Simulation summary

crystal & case & method & remark & core-level Cl 2p3/2 binding energy (from the Fermi level, calibrated to one measured line) [eV] \\
\hline
adsorbate-free CoSi2(111) cut to expose an intact Si-Co-Si sandwich layer & Cl atom (bonded to Al) of intact adsorbed AlCl3, adsorption density 0.91 nm⁻² & r2SCAN ΔSCF on r2SCAN+rVV10 geometries & its lab check passed, but had no case like this & 198.52 \\